Calculated properties

ordered Sc₀.₁₂₅Al₀.₈₇₅N in P3m1
functional: DFT-PBEsol
computed bandgap energy: 2.97 eV

HfNi12Ga3 in P4/mmm, +2% biaxial strain in the (001) plane
functional: DFT-r2SCAN
net spin moment: 0.15 μB per atom